Relaxed structures from a DFT study of the reaction O-GaMe2* + H2O → O-GaMe(OH)* + CH4 (co-reactant's ligand exchange; following O-H* + GaMe3 → O-GaMe2* + CH4; the grafted Ga is bonded to one O and one OH of the surface) on hydroxylated monoclinic HfO2(-111), with 2.3 terminal OH and 2.3 bridging OH per nm²

They can include metastable forms, forms that only their symmetry keeps from distorting, and reference structures, such as a clean host or a free molecule. Many lattices were held, and may come from another functional. Learned potentials proposed many of the starting structures, and made any amorphous part.

A slab (2 C, 1 Ga, 19 H, 36 Hf and 79 O atoms), relaxed in r2SCAN+rVV10 with the first 45 atoms held:
137
Lattice="11.8704 0 0 -4.9449 11.0328 0 0 0 27.5" pbc="T T F"
H 5.751 0.775 6.004
H 0.148 4.439 6
H 6.411 8.122 6.001
O 6.536 0.742 6.556
O 0.933 4.409 6.553
O 7.196 8.091 6.554
H 7.313 2.317 6.789
H 1.708 5.995 6.787
H -3.897 9.674 6.787
O 7.827 3.063 7.194
O 2.221 6.74 7.193
O -3.384 10.418 7.194
O 10.59 0.437 7.717
O 4.985 4.115 7.717
O -0.62 7.793 7.717
O 4.18 0.523 7.891
O -1.425 4.201 7.891
O 4.84 7.878 7.891
O 1.743 1.992 8.309
Hf 9.5 2.307 8.263
O 8.008 5.67 8.308
Hf 3.895 5.984 8.263
O 2.403 9.348 8.307
Hf -1.71 9.662 8.263
Hf 6.26 0.164 8.485
O 8.253 0.694 8.528
Hf 3.756 2.563 8.468
Hf 0.655 3.841 8.484
O 2.648 4.372 8.528
Hf -1.849 6.241 8.467
Hf 6.92 7.519 8.484
O -2.957 8.05 8.527
Hf 4.416 9.918 8.467
Hf 0.508 0.409 8.787
Hf 6.774 4.087 8.787
Hf 1.168 7.764 8.787
O 5.817 2.116 9.188
O 0.213 5.793 9.187
O 6.478 9.47 9.187
O -0.556 2.245 9.378
O 5.71 5.923 9.378
O 0.104 9.6 9.378
O 8.502 3.201 9.728
O 2.897 6.879 9.728
O -2.708 10.556 9.728
O 3.699 2.761 10.436
O -1.909 6.441 10.431
O 4.357 10.114 10.435
O 6.61 0.156 10.788
O 1.006 3.821 10.785
O 7.269 7.507 10.785
O 0.207 0.297 10.937
O 6.469 3.97 10.936
O 0.865 7.659 10.941
Hf 5.488 1.979 11.289
Hf -0.112 5.655 11.288
Hf 6.154 9.332 11.291
Hf -0.27 2.272 11.542
Hf 5.991 5.953 11.54
O 4.226 0.413 11.618
O -1.38 4.087 11.613
O 4.886 7.769 11.627
Hf 0.391 9.638 11.575
O 9.615 1.683 11.676
Hf 8.514 3.498 11.743
O 4.014 5.362 11.674
O -1.583 9.037 11.687
Hf 2.899 7.185 11.759
Hf -2.69 10.849 11.758
Hf 8.356 0.107 11.984
Hf 2.754 3.798 11.979
Hf -2.853 7.47 11.979
O 8.028 5.47 12.341
O 1.773 1.789 12.357
O 2.418 9.163 12.365
O 7.228 1.951 12.525
O 1.628 5.634 12.494
O -3.965 9.311 12.505
O 4.556 3 12.844
O -1.067 6.673 12.825
O 5.21 10.373 12.826
O -0.277 2.522 13.57
O 5.97 6.178 13.57
O 0.374 9.921 13.611
O 8.803 3.527 13.905
O 3.182 7.205 13.92
O -2.394 10.88 13.96
O 2.421 3.677 14.059
O -3.21 7.311 14.065
O 3.095 11.027 14.086
Hf 1.473 1.684 14.506
Hf 7.729 5.368 14.5
Hf 2.08 9.063 14.555
Hf 7.6 1.948 14.74
O -0.006 5.05 14.716
O 6.249 8.736 14.668
Hf 4.492 3.255 14.803
Hf 1.98 5.61 14.788
Hf -1.122 6.859 14.788
Hf -3.619 9.273 14.785
Hf 5.162 10.554 14.787
O 5.618 1.428 14.857
O 0.241 0.086 14.991
Hf -1.252 3.468 15.025
O 6.52 3.778 15.006
Hf 4.994 7.156 15.011
O 0.89 7.429 15.007
Hf -0.596 10.876 15.131
O -1.569 8.819 15.35
O 9.669 1.574 15.393
O 4.047 5.256 15.411
O 3.265 1.746 15.541
O -2.344 5.32 15.569
O 3.933 9.019 15.554
O 0.415 2.712 16.093
O 6.668 6.397 16.08
O 1.092 10.064 16.108
H 0.936 3.469 16.484
H 7.17 7.16 16.482
O 1.69 5 16.719
O 7.848 8.71 16.706
O 7.537 1.466 16.808
H 8.477 1.46 17.037
H -1.449 9.53 17.037
H 2.492 4.951 17.248
O -1.56 10.499 17.159
H -3.421 8.826 17.443
Ga 1.764 10.941 17.672
H -1.039 10.814 17.917
H 4.088 9.849 17.97
H 4.681 1.531 18.217
C 3.184 9.938 18.577
C 5.351 0.862 18.77
H 2.846 8.923 18.802
H 5.966 1.51 19.405
H 4.762 0.255 19.47
H 3.442 10.422 19.524

A slab (2 C, 1 Ga, 19 H, 36 Hf and 79 O atoms), relaxed in r2SCAN+rVV10 with the first 45 atoms held:
137
Lattice="11.8704 0 0 -4.9449 11.0328 0 0 0 27.5" pbc="T T F"
H 5.751 0.775 6.004
H 0.148 4.439 6
H 6.411 8.122 6.001
O 6.536 0.742 6.556
O 0.933 4.409 6.553
O 7.196 8.091 6.554
H 7.313 2.317 6.789
H 1.708 5.995 6.787
H -3.897 9.674 6.787
O 7.827 3.063 7.194
O 2.221 6.74 7.193
O -3.384 10.418 7.194
O 10.59 0.437 7.717
O 4.985 4.115 7.717
O -0.62 7.793 7.717
O 4.18 0.523 7.891
O -1.425 4.201 7.891
O 4.84 7.878 7.891
O 1.743 1.992 8.309
Hf 9.5 2.307 8.263
O 8.008 5.67 8.308
Hf 3.895 5.984 8.263
O 2.403 9.348 8.307
Hf -1.71 9.662 8.263
Hf 6.26 0.164 8.485
O 8.253 0.694 8.528
Hf 3.756 2.563 8.468
Hf 0.655 3.841 8.484
O 2.648 4.372 8.528
Hf -1.849 6.241 8.467
Hf 6.92 7.519 8.484
O -2.957 8.05 8.527
Hf 4.416 9.918 8.467
Hf 0.508 0.409 8.787
Hf 6.774 4.087 8.787
Hf 1.168 7.764 8.787
O 5.817 2.116 9.188
O 0.213 5.793 9.187
O 6.478 9.47 9.187
O -0.556 2.245 9.378
O 5.71 5.923 9.378
O 0.104 9.6 9.378
O 8.502 3.201 9.728
O 2.897 6.879 9.728
O -2.708 10.556 9.728
O 3.698 2.762 10.436
O -1.909 6.441 10.433
O 4.365 10.12 10.433
O 6.61 0.164 10.789
O 1.003 3.823 10.784
O 7.273 7.506 10.784
O 0.206 0.297 10.936
O 6.472 3.971 10.938
O 0.861 7.655 10.941
Hf 5.485 1.979 11.293
Hf -0.114 5.659 11.29
Hf 6.157 9.333 11.292
Hf -0.273 2.274 11.542
Hf 5.995 5.955 11.54
O 4.221 0.415 11.611
O -1.382 4.088 11.615
O 4.889 7.767 11.616
Hf 0.389 9.641 11.576
O 9.613 1.683 11.669
Hf 8.514 3.5 11.744
O 4.019 5.358 11.67
Hf 2.904 7.177 11.747
O -1.586 9.038 11.687
Hf -2.692 10.85 11.76
Hf 8.36 0.107 11.976
Hf 2.753 3.797 11.979
Hf -2.851 7.472 11.983
O 8.032 5.472 12.348
O 2.437 9.159 12.324
O 1.759 1.793 12.355
O 7.228 1.952 12.534
O 1.63 5.63 12.491
O -3.968 9.31 12.507
O 4.549 3 12.849
O -1.068 6.677 12.834
O 5.214 10.365 12.835
O -0.313 2.504 13.578
O 5.983 6.199 13.571
O 0.389 9.911 13.598
O 8.793 3.522 13.907
O 3.199 7.199 13.904
O -2.399 10.891 13.959
O 2.409 3.669 14.058
O -3.194 7.324 14.076
O 3.102 11.019 14.074
Hf 1.456 1.682 14.501
Hf 7.728 5.365 14.503
Hf 2.113 9.033 14.491
Hf 7.574 1.934 14.731
O -0.025 5.049 14.722
O 6.256 8.745 14.71
O 5.595 1.406 14.823
Hf 4.475 3.23 14.813
Hf 1.973 5.605 14.776
Hf -1.121 6.881 14.798
Hf -3.615 9.283 14.791
Hf 5.155 10.555 14.799
O 0.228 0.093 15.012
Hf -1.272 3.468 15.034
O 6.513 3.77 15.007
Hf 4.998 7.154 15.02
O 0.89 7.414 14.953
Hf -0.606 10.82 15.175
O 4.043 5.256 15.393
O -1.562 8.885 15.387
O 9.595 1.581 15.454
O 3.22 1.735 15.552
O -2.353 5.327 15.572
O 3.941 9.011 15.565
O 1.173 9.941 16.029
O 0.397 2.716 16.099
O 6.671 6.395 16.095
H 0.917 3.474 16.484
H 7.19 7.153 16.486
O 1.684 5.02 16.714
O 7.948 8.698 16.721
O 7.328 1.419 16.841
H 8.214 1.45 17.228
H 2.487 4.997 17.243
O 4.469 0.206 17.331
H -3.125 8.669 17.26
H 5.579 3.144 17.417
Ga 1.402 10.939 17.548
H 4.034 1.033 17.562
H 3.806 3.3 17.748
C 4.816 3.537 18.096
H 4.938 4.618 18.155
H 4.965 3.086 19.079
H 3.149 10.031 19.132
C 2.121 10.38 19.255
H 1.526 9.561 19.661
H 7.063 0.171 19.971

A slab (2 C, 1 Ga, 19 H, 36 Hf and 79 O atoms), relaxed in r2SCAN+rVV10 with the first 45 atoms held:
137
Lattice="11.8704 0 0 -4.9449 11.0328 0 0 0 27.5" pbc="T T F"
H 5.751 0.775 6.004
H 0.148 4.439 6
H 6.411 8.122 6.001
O 6.536 0.742 6.556
O 0.933 4.409 6.553
O 7.196 8.091 6.554
H 7.313 2.317 6.789
H 1.708 5.995 6.787
H -3.897 9.674 6.787
O 7.827 3.063 7.194
O 2.221 6.74 7.193
O -3.384 10.418 7.194
O 10.59 0.437 7.717
O 4.985 4.115 7.717
O -0.62 7.793 7.717
O 4.18 0.523 7.891
O -1.425 4.201 7.891
O 4.84 7.878 7.891
O 1.743 1.992 8.309
Hf 9.5 2.307 8.263
O 8.008 5.67 8.308
Hf 3.895 5.984 8.263
O 2.403 9.348 8.307
Hf -1.71 9.662 8.263
Hf 6.26 0.164 8.485
O 8.253 0.694 8.528
Hf 3.756 2.563 8.468
Hf 0.655 3.841 8.484
O 2.648 4.372 8.528
Hf -1.849 6.241 8.467
Hf 6.92 7.519 8.484
O -2.957 8.05 8.527
Hf 4.416 9.918 8.467
Hf 0.508 0.409 8.787
Hf 6.774 4.087 8.787
Hf 1.168 7.764 8.787
O 5.817 2.116 9.188
O 0.213 5.793 9.187
O 6.478 9.47 9.187
O -0.556 2.245 9.378
O 5.71 5.923 9.378
O 0.104 9.6 9.378
O 8.502 3.201 9.728
O 2.897 6.879 9.728
O -2.708 10.556 9.728
O 3.708 2.773 10.435
O -1.905 6.451 10.432
O 4.358 10.127 10.438
O 6.624 0.159 10.792
O 1.005 3.829 10.778
O 7.269 7.508 10.788
O 0.205 0.298 10.94
O 6.475 3.971 10.943
O 0.864 7.657 10.938
Hf 5.497 1.977 11.293
Hf -0.115 5.657 11.29
Hf 6.138 9.345 11.311
Hf -0.272 2.279 11.536
Hf 5.995 5.96 11.54
Hf 0.397 9.642 11.543
O 4.224 0.416 11.583
O -1.389 4.093 11.592
O 4.88 7.765 11.613
O 9.62 1.683 11.69
Hf 8.512 3.494 11.747
O 4.019 5.361 11.677
O -1.582 9.037 11.681
Hf -2.691 10.853 11.747
Hf 2.9 7.179 11.758
Hf 8.378 0.097 12.016
Hf 2.756 3.801 11.974
Hf -2.852 7.472 11.977
O 1.771 1.803 12.333
O 8.034 5.477 12.347
O 2.416 9.158 12.362
O 7.232 1.944 12.545
O 1.623 5.626 12.495
O -3.967 9.306 12.504
O -1.07 6.674 12.845
O 4.551 2.99 12.851
O 5.193 10.329 12.868
O -0.271 2.585 13.557
O 5.989 6.215 13.573
O 0.373 9.94 13.571
O 8.797 3.542 13.908
O 3.185 7.184 13.908
O -2.371 10.888 13.903
O 2.428 3.674 14.066
O -3.194 7.342 14.084
O 3.098 11.021 14.127
Hf 1.479 1.696 14.465
Hf 7.732 5.372 14.496
Hf 2.098 9.049 14.536
Hf -3.615 9.316 14.735
O 0.245 0.122 14.826
O 5.61 1.421 14.848
Hf 7.589 1.95 14.768
Hf 4.486 3.227 14.811
O -0.017 5.075 14.754
Hf 1.978 5.605 14.793
Hf -1.122 6.892 14.808
O 6.258 8.749 14.771
Hf 5.134 10.559 14.904
Hf -1.264 3.484 15.021
O 6.513 3.785 15.003
Hf 4.985 7.154 15.022
O 0.884 7.434 14.976
Hf -0.577 10.817 15.082
O 9.639 1.619 15.424
O 4.057 5.251 15.41
O -1.597 8.917 15.412
O 3.247 1.686 15.541
O -2.352 5.347 15.57
O 3.898 8.963 15.563
O 1.063 10.004 16.047
O 0.394 2.677 16.098
O 6.676 6.394 16.104
H 0.919 3.423 16.499
H 7.172 7.123 16.526
O 1.699 4.985 16.718
O 7.418 1.411 16.83
O -3.981 9.02 16.772
H 6.608 9.958 17.13
O 5.813 10.584 17.082
H 11.139 0.437 17.18
H 8.319 1.385 17.178
H 2.494 4.953 17.258
H -3.199 9.02 17.334
H 4.206 1.35 17.679
Ga 1.478 10.941 17.665
H 3.597 9.601 18.155
C 4.652 0.546 18.27
H -1.007 10.745 18.3
C 2.781 9.99 18.765
H 4.735 0.913 19.297
H 2.295 9.154 19.274
H 3.206 10.643 19.534

A slab (2 C, 1 Ga, 19 H, 36 Hf and 79 O atoms), relaxed in r2SCAN+rVV10 with the first 45 atoms held:
137
Lattice="11.8704 0 0 -4.9449 11.0328 0 0 0 27.5" pbc="T T F"
H 5.751 0.775 6.004
H 0.148 4.439 6
H 6.411 8.122 6.001
O 6.536 0.742 6.556
O 0.933 4.409 6.553
O 7.196 8.091 6.554
H 7.313 2.317 6.789
H 1.708 5.995 6.787
H -3.897 9.674 6.787
O 7.827 3.063 7.194
O 2.221 6.74 7.193
O -3.384 10.418 7.194
O 10.59 0.437 7.717
O 4.985 4.115 7.717
O -0.62 7.793 7.717
O 4.18 0.523 7.891
O -1.425 4.201 7.891
O 4.84 7.878 7.891
O 1.743 1.992 8.309
Hf 9.5 2.307 8.263
O 8.008 5.67 8.308
Hf 3.895 5.984 8.263
O 2.403 9.348 8.307
Hf -1.71 9.662 8.263
Hf 6.26 0.164 8.485
O 8.253 0.694 8.528
Hf 3.756 2.563 8.468
Hf 0.655 3.841 8.484
O 2.648 4.372 8.528
Hf -1.849 6.241 8.467
Hf 6.92 7.519 8.484
O -2.957 8.05 8.527
Hf 4.416 9.918 8.467
Hf 0.508 0.409 8.787
Hf 6.774 4.087 8.787
Hf 1.168 7.764 8.787
O 5.817 2.116 9.188
O 0.213 5.793 9.187
O 6.478 9.47 9.187
O -0.556 2.245 9.378
O 5.71 5.923 9.378
O 0.104 9.6 9.378
O 8.502 3.201 9.728
O 2.897 6.879 9.728
O -2.708 10.556 9.728
O 3.705 2.779 10.435
O -1.907 6.453 10.435
O 4.365 10.124 10.434
O 6.616 0.163 10.777
O 1.004 3.828 10.79
O 7.28 7.506 10.79
O 0.207 0.297 10.94
O 6.472 3.974 10.94
O 0.865 7.657 10.94
Hf 5.487 1.98 11.29
Hf -0.128 5.668 11.31
Hf 6.162 9.331 11.293
Hf -0.271 2.28 11.539
Hf 5.999 5.961 11.542
Hf 0.393 9.641 11.54
O 4.216 0.417 11.573
O -1.388 4.085 11.603
O 4.887 7.771 11.601
O 9.615 1.683 11.675
Hf 8.509 3.498 11.747
O 4.021 5.36 11.682
Hf 2.908 7.183 11.75
O -1.576 9.039 11.703
Hf -2.695 10.848 11.754
Hf 8.361 0.113 11.978
Hf 2.753 3.796 11.979
Hf -2.832 7.462 12.01
O 1.768 1.799 12.347
O 2.426 9.166 12.338
O 8.027 5.475 12.356
O 7.221 1.947 12.529
O 1.637 5.63 12.497
O -3.968 9.301 12.515
O 5.21 10.361 12.84
O 4.541 2.981 12.859
O -1.083 6.639 12.864
O -0.283 2.537 13.573
O 5.977 6.217 13.574
O 0.407 10.011 13.554
O 8.796 3.514 13.897
O 3.23 7.213 13.898
O -2.405 10.9 13.92
O 8.048 0.002 14.084
O 2.411 3.673 14.081
O -3.182 7.332 14.114
Hf 1.471 1.685 14.49
Hf 7.726 5.367 14.505
Hf 2.114 9.073 14.504
Hf 1.987 5.64 14.731
O 6.252 8.757 14.734
Hf 7.592 1.947 14.757
Hf 4.483 3.231 14.819
O -0.004 5.069 14.781
O 0.895 7.465 14.772
Hf -3.617 9.298 14.795
Hf 5.157 10.567 14.802
O 5.617 1.427 14.876
Hf -1.138 6.889 14.899
O 0.238 0.104 15.002
Hf -1.268 3.482 15.027
O 6.507 3.783 14.997
Hf 5.005 7.16 15.034
Hf -0.582 10.825 15.066
O 9.648 1.586 15.424
O 4.022 5.251 15.412
O -1.562 8.956 15.387
O 3.246 1.694 15.549
O 9.499 5.284 15.56
O 3.924 9.024 15.564
O 0.41 2.711 16.107
O 6.675 6.397 16.093
O 1.05 9.963 16.058
H 0.912 3.431 16.535
H 7.194 7.153 16.488
O 7.96 8.686 16.719
O 7.44 1.418 16.817
O 1.64 5.379 16.771
H 8.349 1.399 17.145
H 0.35 6.326 17.128
O -0.45 6.941 17.07
H -0.08 7.836 17.127
H 2.428 5.373 17.325
H -3.126 8.618 17.272
H 3.968 0.848 17.602
Ga 1.517 10.944 17.64
H 3.761 9.791 18.108
C 4.739 0.577 18.335
C 2.862 9.99 18.696
H 4.919 1.487 18.917
H 2.467 9.025 19.029
H -0.641 10.869 19.012
H 3.143 10.554 19.589

A slab (2 C, 1 Ga, 19 H, 36 Hf and 79 O atoms), relaxed in r2SCAN+rVV10 with the first 45 atoms held:
137
Lattice="11.8704 0 0 -4.9449 11.0328 0 0 0 27.5" pbc="T T F"
H 5.751 0.775 6.004
H 0.148 4.439 6
H 6.411 8.122 6.001
O 6.536 0.742 6.556
O 0.933 4.409 6.553
O 7.196 8.091 6.554
H 7.313 2.317 6.789
H 1.708 5.995 6.787
H -3.897 9.674 6.787
O 7.827 3.063 7.194
O 2.221 6.74 7.193
O -3.384 10.418 7.194
O 10.59 0.437 7.717
O 4.985 4.115 7.717
O -0.62 7.793 7.717
O 4.18 0.523 7.891
O -1.425 4.201 7.891
O 4.84 7.878 7.891
O 1.743 1.992 8.309
Hf 9.5 2.307 8.263
O 8.008 5.67 8.308
Hf 3.895 5.984 8.263
O 2.403 9.348 8.307
Hf -1.71 9.662 8.263
Hf 6.26 0.164 8.485
O 8.253 0.694 8.528
Hf 3.756 2.563 8.468
Hf 0.655 3.841 8.484
O 2.648 4.372 8.528
Hf -1.849 6.241 8.467
Hf 6.92 7.519 8.484
O -2.957 8.05 8.527
Hf 4.416 9.918 8.467
Hf 0.508 0.409 8.787
Hf 6.774 4.087 8.787
Hf 1.168 7.764 8.787
O 5.817 2.116 9.188
O 0.213 5.793 9.187
O 6.478 9.47 9.187
O -0.556 2.245 9.378
O 5.71 5.923 9.378
O 0.104 9.6 9.378
O 8.502 3.201 9.728
O 2.897 6.879 9.728
O -2.708 10.556 9.728
O 3.704 2.777 10.435
O -1.908 6.45 10.438
O 4.365 10.12 10.435
O 6.615 0.161 10.778
O 1.002 3.83 10.791
O 7.279 7.506 10.791
O 0.207 0.294 10.94
O 6.471 3.975 10.939
O 0.865 7.656 10.94
Hf 5.487 1.98 11.29
Hf -0.13 5.669 11.314
Hf 6.162 9.33 11.292
Hf -0.271 2.277 11.536
Hf 5.998 5.961 11.542
Hf 0.393 9.64 11.541
O 4.218 0.417 11.579
O -1.387 4.085 11.613
O 4.887 7.771 11.607
O 9.614 1.683 11.671
Hf 8.508 3.497 11.746
O 4.019 5.361 11.68
Hf 2.907 7.185 11.75
O -1.578 9.038 11.696
Hf -2.694 10.847 11.754
Hf 8.36 0.111 11.979
Hf 2.753 3.796 11.977
Hf -2.831 7.461 12.014
O 1.769 1.799 12.342
O 2.424 9.165 12.343
O 8.026 5.474 12.357
O 7.222 1.947 12.525
O 1.636 5.633 12.501
O -3.967 9.298 12.517
O 5.212 10.361 12.84
O 4.541 2.988 12.854
O -1.076 6.652 12.872
O -0.287 2.512 13.568
O 5.972 6.212 13.576
O 0.396 9.985 13.557
O 8.791 3.515 13.897
O 3.214 7.21 13.903
O -2.409 10.901 13.918
O 8.046 0.002 14.082
O 2.411 3.668 14.078
O -3.184 7.325 14.118
Hf 1.471 1.679 14.488
Hf 7.724 5.366 14.505
Hf 2.108 9.073 14.517
O -0.011 5.054 14.742
Hf 1.98 5.633 14.73
O 6.251 8.753 14.737
Hf 7.585 1.946 14.757
Hf 4.479 3.229 14.815
Hf -3.618 9.296 14.791
Hf 5.156 10.565 14.801
O 5.61 1.431 14.851
Hf -1.126 6.901 14.912
O 0.894 7.455 14.859
O 0.237 0.1 15.007
Hf -1.269 3.474 15.009
O 6.502 3.784 14.998
Hf 4.998 7.159 15.032
Hf -0.579 10.821 15.07
O 9.644 1.583 15.422
O 4.013 5.252 15.416
O -1.566 8.954 15.374
O 3.245 1.691 15.551
O 9.49 5.277 15.583
O 3.924 9.022 15.562
O 1.075 10.013 16.036
O 0.404 2.712 16.102
O 6.67 6.397 16.097
H 0.914 3.437 16.514
H 7.189 7.153 16.488
O 7.972 8.685 16.721
O 7.428 1.444 16.819
O 1.621 5.303 16.768
H 8.338 1.419 17.143
H 0.335 6.172 17.122
O -0.555 6.665 17.106
H 2.405 5.325 17.327
H -3.102 8.661 17.261
H -1.197 6.064 17.504
H 3.973 0.852 17.609
Ga 1.518 10.947 17.643
H 3.782 9.825 18.089
C 4.739 0.569 18.342
C 2.891 10.025 18.689
H 4.913 1.467 18.944
H 2.507 9.063 19.041
H -0.642 10.844 18.999
H 3.182 10.607 19.568

A slab (2 C, 1 Ga, 19 H, 36 Hf and 79 O atoms), relaxed in r2SCAN+rVV10 with the first 45 atoms held:
137
Lattice="11.8704 0 0 -4.9449 11.0328 0 0 0 27.5" pbc="T T F"
H 5.751 0.775 6.004
H 0.148 4.439 6
H 6.411 8.122 6.001
O 6.536 0.742 6.556
O 0.933 4.409 6.553
O 7.196 8.091 6.554
H 7.313 2.317 6.789
H 1.708 5.995 6.787
H -3.897 9.674 6.787
O 7.827 3.063 7.194
O 2.221 6.74 7.193
O -3.384 10.418 7.194
O 10.59 0.437 7.717
O 4.985 4.115 7.717
O -0.62 7.793 7.717
O 4.18 0.523 7.891
O -1.425 4.201 7.891
O 4.84 7.878 7.891
O 1.743 1.992 8.309
Hf 9.5 2.307 8.263
O 8.008 5.67 8.308
Hf 3.895 5.984 8.263
O 2.403 9.348 8.307
Hf -1.71 9.662 8.263
Hf 6.26 0.164 8.485
O 8.253 0.694 8.528
Hf 3.756 2.563 8.468
Hf 0.655 3.841 8.484
O 2.648 4.372 8.528
Hf -1.849 6.241 8.467
Hf 6.92 7.519 8.484
O -2.957 8.05 8.527
Hf 4.416 9.918 8.467
Hf 0.508 0.409 8.787
Hf 6.774 4.087 8.787
Hf 1.168 7.764 8.787
O 5.817 2.116 9.188
O 0.213 5.793 9.187
O 6.478 9.47 9.187
O -0.556 2.245 9.378
O 5.71 5.923 9.378
O 0.104 9.6 9.378
O 8.502 3.201 9.728
O 2.897 6.879 9.728
O -2.708 10.556 9.728
O 3.709 2.773 10.435
O -1.905 6.452 10.432
O 4.357 10.127 10.438
O 6.624 0.159 10.793
O 1.005 3.829 10.779
O 7.269 7.508 10.788
O 0.204 0.298 10.94
O 6.475 3.971 10.943
O 0.864 7.657 10.938
Hf 5.497 1.977 11.293
Hf -0.115 5.657 11.29
Hf 6.138 9.344 11.311
Hf -0.273 2.279 11.536
Hf 5.995 5.96 11.541
Hf 0.397 9.642 11.544
O 4.225 0.416 11.583
O -1.39 4.093 11.592
O 4.88 7.764 11.612
O 9.62 1.683 11.691
Hf 8.511 3.494 11.747
O 4.02 5.36 11.679
O -1.582 9.037 11.683
Hf -2.691 10.853 11.747
Hf 2.9 7.179 11.758
Hf 8.378 0.097 12.016
Hf 2.756 3.801 11.974
Hf -2.851 7.472 11.978
O 1.771 1.803 12.332
O 8.034 5.477 12.347
O 2.416 9.157 12.361
O 7.232 1.944 12.546
O 1.623 5.626 12.496
O -3.968 9.306 12.504
O -1.07 6.673 12.845
O 4.551 2.989 12.852
O 5.192 10.327 12.868
O -0.272 2.587 13.556
O 5.989 6.217 13.574
O 0.375 9.942 13.571
O 8.797 3.543 13.908
O 3.187 7.184 13.908
O -2.37 10.889 13.903
O 2.428 3.675 14.065
O -3.194 7.342 14.085
O 3.098 11.022 14.128
Hf 1.477 1.697 14.464
Hf 7.732 5.372 14.496
Hf 2.098 9.048 14.536
Hf -3.613 9.317 14.735
O 0.245 0.123 14.821
Hf 7.589 1.95 14.769
Hf 4.486 3.227 14.812
O -0.016 5.076 14.756
Hf 1.979 5.605 14.793
Hf -1.122 6.892 14.808
O 6.26 8.75 14.776
O 5.61 1.422 14.852
Hf 5.134 10.559 14.905
Hf -1.265 3.485 15.021
O 6.513 3.786 15.003
Hf 4.986 7.156 15.024
O 0.885 7.434 14.977
Hf -0.576 10.817 15.083
O 9.637 1.621 15.425
O 4.057 5.252 15.411
O -1.596 8.918 15.412
O 3.245 1.688 15.542
O -2.352 5.347 15.57
O 3.898 8.963 15.563
O 1.063 10 16.048
O 0.394 2.677 16.097
O 6.677 6.395 16.106
H 0.919 3.424 16.497
H 7.174 7.123 16.528
O 1.7 4.98 16.717
O 7.416 1.409 16.83
O -3.973 9.039 16.773
H 6.616 9.972 17.127
O 5.817 10.593 17.08
H 11.138 0.449 17.175
H 8.316 1.384 17.179
H 2.497 4.94 17.254
H -3.19 9.045 17.333
H 3.997 0.999 17.575
Ga 1.481 10.934 17.665
H 3.639 9.659 18.168
C 4.665 0.527 18.306
C 2.788 9.988 18.765
H -0.812 10.717 18.76
H 4.815 1.272 19.094
H 2.318 9.109 19.214
H 3.158 10.618 19.58

A slab (2 C, 1 Ga, 17 H, 36 Hf and 78 O atoms), relaxed in r2SCAN+rVV10 with the first 45 atoms held:
134
Lattice="11.8704 0 0 -4.9449 11.0328 0 0 0 27.5" pbc="T T F"
H 5.751 0.775 6.004
H 0.148 4.439 6
H 6.411 8.122 6.001
O 6.536 0.742 6.556
O 0.933 4.409 6.553
O 7.196 8.091 6.554
H 7.313 2.317 6.789
H 1.708 5.995 6.787
H -3.897 9.674 6.787
O 7.827 3.063 7.194
O 2.221 6.74 7.193
O -3.384 10.418 7.194
O 10.59 0.437 7.717
O 4.985 4.115 7.717
O -0.62 7.793 7.717
O 4.18 0.523 7.891
O -1.425 4.201 7.891
O 4.84 7.878 7.891
O 1.743 1.992 8.309
Hf 9.5 2.307 8.263
O 8.008 5.67 8.308
Hf 3.895 5.984 8.263
O 2.403 9.348 8.307
Hf -1.71 9.662 8.263
Hf 6.26 0.164 8.485
O 8.253 0.694 8.528
Hf 3.756 2.563 8.468
Hf 0.655 3.841 8.484
O 2.648 4.372 8.528
Hf -1.849 6.241 8.467
Hf 6.92 7.519 8.484
O -2.957 8.05 8.527
Hf 4.416 9.918 8.467
Hf 0.508 0.409 8.787
Hf 6.774 4.087 8.787
Hf 1.168 7.764 8.787
O 5.817 2.116 9.188
O 0.213 5.793 9.187
O 6.478 9.47 9.187
O -0.556 2.245 9.378
O 5.71 5.923 9.378
O 0.104 9.6 9.378
O 8.502 3.201 9.728
O 2.897 6.879 9.728
O -2.708 10.556 9.728
O 3.702 2.77 10.436
O -1.906 6.444 10.434
O 4.359 10.12 10.435
O 6.614 0.158 10.783
O 1.005 3.825 10.785
O 7.271 7.506 10.782
O 0.205 0.297 10.937
O 6.472 3.973 10.939
O 0.865 7.655 10.937
Hf 5.488 1.979 11.291
Hf -0.114 5.657 11.293
Hf 6.153 9.333 11.292
Hf -0.272 2.275 11.542
Hf 5.995 5.956 11.543
Hf 0.393 9.637 11.544
O 4.223 0.414 11.598
O -1.382 4.09 11.614
O 4.885 7.769 11.617
O 9.615 1.683 11.674
Hf 8.511 3.498 11.749
O 4.019 5.36 11.681
O -1.583 9.038 11.683
Hf 2.903 7.179 11.758
Hf -2.696 10.851 11.756
Hf 8.358 0.11 11.985
Hf 2.753 3.796 11.984
Hf -2.851 7.473 11.983
O 8.032 5.475 12.35
O 1.766 1.796 12.351
O 2.421 9.159 12.351
O 7.228 1.949 12.527
O 1.631 5.629 12.498
O -3.972 9.305 12.502
O -1.062 6.682 12.838
O 5.21 10.366 12.838
O 4.548 2.992 12.85
O -0.291 2.521 13.573
O 5.985 6.21 13.572
O 0.381 9.934 13.571
O 8.799 3.526 13.912
O 3.192 7.202 13.919
O -2.405 10.88 13.926
O 2.42 3.662 14.073
O -3.183 7.334 14.078
O 3.095 11.024 14.087
Hf 1.468 1.68 14.502
Hf 7.73 5.37 14.507
Hf 2.106 9.056 14.535
O -0.017 5.065 14.723
O 6.251 8.749 14.718
O 5.61 1.415 14.832
Hf 7.589 1.943 14.76
Hf 4.485 3.221 14.812
Hf 1.981 5.607 14.788
Hf -1.118 6.885 14.804
Hf -3.619 9.287 14.791
Hf 5.155 10.561 14.803
O 0.237 0.094 15.004
Hf -1.258 3.472 15.031
O 6.51 3.779 14.994
Hf 4.999 7.151 15.027
O 0.891 7.434 14.973
Hf -0.578 10.809 15.079
O 9.64 1.578 15.421
O 4.052 5.248 15.4
O -1.562 8.915 15.401
O 3.252 1.68 15.55
O -2.345 5.335 15.568
O 3.93 9.017 15.564
O 1.08 10.014 16.047
O 0.412 2.717 16.089
O 6.679 6.401 16.087
H 0.93 3.471 16.487
H 7.192 7.162 16.484
O 1.688 5.011 16.716
O 7.942 8.689 16.716
O 7.41 1.455 16.823
H 8.311 1.452 17.171
H 2.477 4.964 17.265
H -3.145 8.646 17.273
H 4.049 0.992 17.624
Ga 1.523 10.947 17.662
H 3.777 9.794 18.063
C 4.723 0.52 18.348
C 2.926 10.058 18.695
H -0.75 10.708 18.801
H 4.881 1.262 19.137
H 2.542 9.134 19.136
H 3.279 10.692 19.513
